Simulation summary

compound, symmetry, functional, result
sodium thioantimonite, "R3m, rhombohedral", DFT (PBE), D_calc 2.40 g cm⁻³; energy of cohesion 2.96 eV/atom
FePdPt, "Imm2, orthorhombic", DFT (r2SCAN), D_calc 13.81 g cm⁻³; E_compound − E_competing phases 16 meV atom⁻¹; energy of cohesion 5.05 eV/atom; DOS at the Fermi level 0.53 per eV per atom